Simulation summary

compound, space group, case, lab value, functional, remark, result
Zr4CN3, R-3m, -1.2% biaxial strain in the (0001) plane, -, PW91, -, DOS within ~0.2 eV of EF 0.282 states/eV per atom
Ca2AuGaO4, P4/mmm, -, -, PBE+D4, -, DOS within ~0.2 eV of EF 0.147 states/eV per atom
WCrB8, C2/m, "+2.4% biaxial strain in the (010) plane, other dimensions held", -, DFT-PBEsol, -, DOS within ~0.2 eV of EF 0.110 states/eV per atom; energy relative to the unstrained structure 23.03 meV atom⁻¹; average in-plane stress (tensile positive) 18.58 GPa
CuInO2, P3m1, "+3% uniaxial strain along [0001], other dimensions held", -, DFT-PBEsol, -, DOS within ~0.2 eV of EF 0.440 states/eV per atom; mean Fermi speed 1.902 10⁵ m/s; energy relative to the unstrained structure 3.295 meV atom⁻¹; uniaxial stress (tension positive) 3.160 GPa
CuIn, Pm-3m, -, -, DFT-PBE, -, DOS within ~0.2 eV of EF 0.411 states/eV per atom; mean Fermi speed 10.86 10⁵ m/s
full-Heusler CrRu2Si, -, -, -, DFT-PBEsol, not the ground state; doubtful, DOS within ~0.2 eV of EF 0.377 states/eV per atom; DOS spin polarization near EF 96.45 %
AlCo, Pm-3m, on the lattice of TiCo, unstrained AlCo (Pm-3m): Young's modulus = 300 GPa, optB86b-vdW, -, DOS within ~0.2 eV of EF 0.678 states/eV per atom; mean Fermi speed 2.621 10⁵ m/s; Voigt–Reuss–Hill shear modulus 74.92 GPa; Young's modulus (Voigt–Reuss–Hill average) 181.6 GPa; C11 173.7 GPa; C12 70.75 GPa
hexagonal Fe3Sn, -, -, "ordered moment = 2.27 μB (D0_19, for Fe, 77 K)", DFT-PBEsol, -, DOS within ~0.2 eV of EF 0.659 states/eV per atom; DOS spin polarization near EF -1.16 %; largest single-site spin moment (m_max) 2.287 Bohr magnetons
PtTe, Fm-3m, -, -, optB86b-vdW, -, DOS within ~0.2 eV of EF 0.525 states/eV per atom; mean Fermi speed 11.36 10⁵ m/s
η-AuSn4, Ccce, -, -, PBE+rVV10L, -, DOS within ~0.2 eV of EF 0.450 states/eV per atom
AuCuSn2, Pmma, +4.5% shear strain between [100] and [001], -, DFT (LDA), -, DOS within ~0.2 eV of EF 0.345 states/eV per atom; energy relative to the unstrained structure 5.401 meV atom⁻¹; σ_shear 1.888 GPa
alpha-W, -, -, -, DFT-PBEsol, -, DOS within ~0.2 eV of EF 0.451 states/eV per atom; mean Fermi speed 8.234 10⁵ m/s
TiNbAl6, C2/m, +2% biaxial strain in the (100) plane, -, DFT (LDA), -, DOS within ~0.2 eV of EF 0.357 states/eV per atom; energy relative to the unstrained structure 11.22 meV atom⁻¹; average in-plane stress (tensile positive) 5.726 GPa
Au2Cu2InAg, I4mm, -, -, revTPSS, -, DOS within ~0.2 eV of EF 0.339 states/eV per atom
HfZr2Nb2N5, R3m, -, -, revTPSS, -, DOS within ~0.2 eV of EF 0.351 states/eV per atom
InGaSe2Te, R3m, -, -, DFT-PBEsol, -, DOS within ~0.2 eV of EF 0.243 states/eV per atom
GeMoCSn, R3m, -, -, r²SCAN+rVV10, -, DOS within ~0.2 eV of EF 0.825 states/eV per atom; mean Fermi speed 4.105 10⁵ m/s
Au2ZnSnO4, P-3m1, -, -, WC, -, DOS within ~0.2 eV of EF 0.662 states/eV per atom
Sn, Fm-3m, -2.4% uniaxial strain along [111], -, DFT-r2SCAN, -, DOS within ~0.2 eV of EF 0.495 states/eV per atom; mean Fermi speed 15.97 10⁵ m/s
RuH3, R-3c, -, -, DFT (LDA), -, DOS within ~0.2 eV of EF 0.538 states/eV per atom; largest single-site spin moment (m_max) 0.000 Bohr magnetons
Ta3NbS8, -, 2D sheet, -, DFT (LDA), -, DOS within ~0.2 eV of EF 0.714 states/eV per atom
ZnPtP2, R3m, -, -, DFT-PBEsol, -, DOS within ~0.2 eV of EF 0.443 states/eV per atom; mean Fermi speed 6.573 10⁵ m/s
Cu2Te, I41/amd, -, -, revTPSS, doubtful, DOS within ~0.2 eV of EF 0.037 states/eV per atom
RuSi2, Fm-3m, on the lattice of NiSi2, -, DFT-PBEsol, -, DOS within ~0.2 eV of EF 0.618 states/eV per atom; mean Fermi speed 6.284 10⁵ m/s; C11 292.6 GPa; C12 324.9 GPa; C44 -31.21 GPa
CrTiCN, P4/mmm, -, -, PW91, not the ground state, DOS within ~0.2 eV of EF 0.586 states/eV per atom; mean Fermi speed 3.390 10⁵ m/s; DOS spin polarization near EF 46.20 %; largest single-site spin moment (m_max) 1.822 Bohr magnetons
NiSe, P4_2/mmc, -3% uniaxial strain along [001], -, DFT-r2SCAN, "doubtful: the average over energy may be far from the value at the Fermi level itself, and can even change the other way", DOS within ~0.2 eV of EF 0.212 states/eV per atom
TiNb2N3, I4/mmm, +2% uniaxial strain along [110], -, DFT-PBE, -, DOS within ~0.2 eV of EF 0.487 states/eV per atom; energy relative to the unstrained structure 7.404 meV atom⁻¹; uniaxial stress (tension positive) 10.78 GPa
Pb2NbSnO6, P4/mmm, at 2.5 GPa, -, DFT-r2SCAN, -, DOS within ~0.2 eV of EF 0.339 states/eV per atom
PtCoNi6, P4/mmm, -, -, PW91, -, DOS within ~0.2 eV of EF 1.396 states/eV per atom; DOS spin polarization near EF -73.46 %; largest single-site spin moment (m_max) 1.798 Bohr magnetons
ScNbZr2H6, Amm2, at 1.5 GPa, -, rVV10, -, DOS within ~0.2 eV of EF 0.555 states/eV per atom
Cr3Pt, P6_3/mmc, -, -, revTPSS, -, DOS within ~0.2 eV of EF 1.175 states/eV per atom
BaPtGe, P-6m2, -, -, WC, -, DOS within ~0.2 eV of EF 0.851 states/eV per atom